Task: estimate the HSE06 ΔSCF on r2SCAN+rVV10 geometries result for a C atom (bonded to 3 H and N; one of 8 alike) of intact adsorbed Sn(NMe2)4 on α-cristobalite SiO2(101) with 4.9 F per nm² (coverage 0.61 per nm²) (remark: not checked against measurements).
Answer: C 1s CLS w.r.t. C coordinated to 3 H and 1 N in a free Sn(NMe2)4 molecule 0.83 eV

Task: estimate the r2SCAN ΔSCF on r2SCAN+rVV10 geometries result for a C atom (in C11H24HfN3; bonded to 3 H and N; C-N 1.47 Å; one of 2 alike) of reacted HfCp(NMe2)3 (turned into C11H24HfN3 (with H from the slab, on Hf and O)) on HfO2(001) (monoclinic, hydroxylated, bridging OH at 7.6 nm⁻²) (coverage 0.95 per nm²) (remark: not checked against measurements; other products may be lower).
Answer: shift in C 1s core-electron binding energy (CEBE) from C coordinated to 3 H and one N in an isolated HfCp(NMe2)3 molecule -0.38 eV, C 1s BE shift (initial-state only, vs. C bound to 3 H and N in CpHf(NMe2)3 gas) 0.74 eV and final-state (relaxation) contribution to the C 1s binding-energy shift vs C bound to 3 H and one N in gaseous CpHf(NMe2)3 -1.12 eV